Calculated properties

## krypton (space group Im-3m, no. 229)
SCAN0 results
theoretical smallest direct gap: 9.779 eV
expt.: Kr (solid, Fm-3m): band gap = 11.7 eV (from Wannier series limit, n=2 and 3 lines, optical exciton series)

## PbGe3O8 (space group C2/m), -0.8% uniaxial strain along [010]
PBEsol results
hole mass (harmonic mean over directions): 1.530 m_e
energy relative to the unstrained cell: 0.713 meV/atom
uniaxial stress, positive in tension: -2.588 GPa

## Al2B2In3N7 (space group I4mm, no. 107)
PET-MAD-S 1.6 (machine-learned potential) results
remark: without LO-TO splitting
highest zone-center phonon: 1752 cm⁻¹

## Cu6GeMg (space group Amm2, no. 38)
r²SCAN results
density: 7.885 g/cm³
mean distance to the nearest neighbour: 2.553 Å
lattice constant a: 7.475 Å
lattice constant b: 5.192 Å
lattice constant c: 15.57 Å

## TaNbMn (space group Imma), spins alternating (001) planes
r²SCAN results
theoretical band gap: 0.00 eV

## FeMnPdRh (space group I-4m2, no. 119), at 3 gigapascals
r2SCAN-L results
density of states within about 0.2 eV of the Fermi level: 0.628 states/eV per atom
mean Fermi velocity: 3.537 10⁵ m/s
spin polarisation near the Fermi level: 26.70 %
largest spin moment on one atom: 3.546 μB

## H6MnNaRb2 (space group P-3m1, no. 164)
BEEF-vdW results
elastic constant C44: 3.13 GPa
largest spin moment on one atom: 2.059 μB
Poisson's ratio (Hill average): 0.262
longitudinal speed of sound in a polycrystal: 3.092 km/s
transverse speed of sound in a polycrystal: 1.756 km/s
elastic Debye temperature: 221.2 K

## AgCuIn3Ni3 (space group Pmm2, no. 25), using the Ni3AgCuAl3 cell parameters
r²SCAN results
mean distance to the nearest neighbour: 2.435 Å
mean distance from the In site to its 12 nearest neighbours: 2.669 Å